First-principles data

r²SCAN+rVV10 run on ZnEt2 adsorbed on Ir(111), with a quarter layer of O in fcc hollows (2×2), coverage 0.98 per nm², reacted: split into ZnC2H5 (on Ir) and C2H5 (on Ir), 1 Zn-C bond opened finished: shortest bond length between an Zn atom of the adsorbate and an Ir atom of the surface = 2.58 Å, shortest bond length between an C atom of the adsorbate and an Ir atom of the surface = 2.13 Å